DFT results

[PBEsol] tetragonal CrAu₂Pd [P4/mmm]: volume = 16 Å³ per atom
[BEEF-vdW] tetragonal Pt₄Pd₃In [I4/mmm]: energy of formation = -0.2 eV per atom
[HSE06] tetragonal BaLaIr₂Ge₂ [P4mm] (remark: doubtful: it relaxed to a cell whose proportions differ from the given one's by over 8%): calculated band gap = 0.0 eV
[r2SCAN] LaTaAs [P4/nmm], on the lattice of LaZrAs: resistivity times mean free path, ρλ (along c) = 21.31 10⁻¹⁶ Ω m²